[r2SCAN meta-GGA] CdGa4Bi4Te (R3m), +3% (11-20) biaxial strain, out-of-plane dimension fixed: mean NN distance = 2.793 Å, shortest Cd nearest-neighbour distance = 2.892 Å, longest Cd–neighbour distance in the first coordination sphere = 2.946 Å
[r2SCAN meta-GGA] RbRhTe2 (P-3m1), same cell size and shape as KRhTe2: mean NN distance = 2.897 Å, Rb-site bond length averaged over the 14 nearest neighbours = 3.822 Å
[r2SCAN meta-GGA] Cu4Ni2Sn3Sb3 (R32), +3% (11-20) biaxial strain, out-of-plane dimension fixed: mean NN distance = 2.614 Å, shortest Sn nearest-neighbour distance = 2.693 Å, longest Sn–neighbour distance in the first coordination sphere = 2.777 Å
[r2SCAN meta-GGA] distrontium copper trioxide (Immm), +2.4% (001) biaxial strain, out-of-plane dimension fixed: mean NN distance = 2.142 Å, shortest O nearest-neighbour distance = 1.932 Å, longest O–neighbour distance in the first coordination sphere = 2.012 Å
[r2SCAN meta-GGA] CaHg (Cmcm), same cell size and shape as CaZn: mean NN distance = 2.982 Å, Hg-site bond length averaged over the 2 nearest neighbours = 2.923 Å
[r2SCAN meta-GGA] WAl (P4/nmm), same cell size and shape as WSi: mean NN distance = 2.614 Å, Al-site bond length averaged over the 14 nearest neighbours = 2.812 Å
[r2SCAN meta-GGA] Hf2V2CN2 (Imm2), same cell size and shape as Hf2Nb2CN2: mean NN distance = 2.114 Å, mean first-shell distance at the V site = 2.203 Å
[r2SCAN meta-GGA] AgPbSeI (R3m), same cell size and shape as NaPbSeI: mean NN distance = 3.014 Å, Ag-site bond length averaged over the 6 nearest neighbours = 3.061 Å
[r2SCAN meta-GGA] CsCuC2 (P4/mmm), same cell size and shape as RbCuC2: mean NN distance = 1.891 Å, Cs-site bond length averaged over the 8 nearest neighbours = 3.244 Å
[r2SCAN meta-GGA] Ta2ZrWC3 (R3m), same cell size and shape as Ta2NbWC3: mean NN distance = 2.163 Å, Zr-site bond length averaged over the 6 nearest neighbours = 2.282 Å
[HSE06 hybrid DFT] Cs2MgCl4 (I4/mmm), same cell size and shape as Cs2CdCl4: mean NN distance = 2.832 Å, Mg-site bond length averaged over the 6 nearest neighbours = 2.594 Å
[r2SCAN meta-GGA] VW2N3 (Cm), same cell size and shape as TaW2N3: mean NN distance = 2.175 Å, V-site bond length averaged over the 6 nearest neighbours = 2.202 Å